Compound & Symmetry & System & Method & Remark & Result \\
\hline
Ba$_{3}$MnSn$_{2}$O$_{9}$ & P$\bar{3}$m1 & Pb$_\text{Sn}$ defect, 1 in every 4 substituted & WC & doubtful: it includes the strain energy of another functional's geometry & substitutional energy 2.8 eV \\
MnNiP & P$\bar{6}$2m & - & r2SCAN+rVV10 & - & density of states N(E) averaged over approximately E$_{F}$ ± 0.4 eV 0.564 states/eV per atom; spin polarisation of the electronic states near the Fermi level -22.79 %; largest single-site spin moment (m$_{max}$) 2.956 Bohr magnetons \\
vanadium monosulfide & P$\bar{6}$m2 & - & r2SCAN-L & - & density of states N(E) averaged over approximately E$_{F}$ ± 0.4 eV 0.738 states/eV per atom \\
ZrIn3 & I4/mmm & neutral H interstitial, 36-atom cell & r²SCAN & - & largest displacement magnitude among host-lattice atoms 0.100 Å \\